DFT results

With r2SCAN, we obtain for MgZrInB3 (magnesium zirconium indium boride) (space group R-3m) an elastic shear modulus of 63 GPa and a modulus of elasticity in tension of 161 GPa.
With r2SCAN, we obtain for La15MoO16Se3S8Cl (space group Pm) a formation enthalpy of -3.00 eV/atom.
Calculations on Li2BiTaO6 (lithium bismuth tantalum oxide) (space group P2/c) with HSE06 yield a calculated energy band gap of 3.18 eV.
With r2SCAN+U, we obtain for ZnFe7Si4O16 (space group Pc) a ρ of 4.45 g/cc and an energy above the convex hull of competing phases of 10 meV/atom.
Calculations on the (001) surface of BaLaAlTiO6 (space group P4bm) with PBEsol (remark: may be polar) yield a surface energy per unit area of 1.20 J m⁻².
With r2SCAN, we obtain for the (001) surface of K6Cu3MnTa2Se4S8 (space group Fddd) an E_vac − E_VBM of 4.59 eV.
Calculations on TaVN (tantalum vanadium nitride) (space group P4/nmm) with r2SCAN yield a magnetization M of 0.00 μ_B/atom.
Calculations on Sc3Zr6Hg4B16 (scandium zirconium mercury boride) (space group P-3m1) with r2SCAN yield a magnetization M of 0.00 μ_B/atom.